[DFT-r2SCAN] Hf2TeSe in #187: shear modulus = 71 GPa, Young's modulus = 178 GPa